First-principles data

Calculations on C in GaN with VASP (HSE06 on PBE+U geometries) yield a level above the valence edge of 0.9577 eV, a barrier to hole capture of 0.203 eV, a log10 of the hole capture coefficient of -6.83 cm³/s and a DLTS peak temperature of 433 K.

With VASP (PBE+U), we obtain for Ba–O in 30 nm of Al1Ga17In18N36 a level above the valence edge of 0.6305 eV and a barrier to electron capture of 0.257 eV.

With VASP (PBE+U), we obtain for the C center in 10-nm-thick Ga$_{19}$In$_{17}$N$_{36}$ a level above the valence edge of 0.7989 eV, a barrier to electron capture of 0.300 eV, a log10 of the SRH lifetime of -6.46 s and an internal quantum efficiency at 1000 A/cm² of 45.7 %.

Calculations on the Ca center in 1e18 cm⁻³ doped Ga$_{16}$In$_{20}$N$_{36}$ of thickness 700 nm with VASP (PBE+U) yield a level above the valence edge of 0.4833 eV, a log10 of the SRH lifetime of -9.20 s, an open-circuit voltage of 1.05 V and a log10 of the dark current of -17.4 A/cm².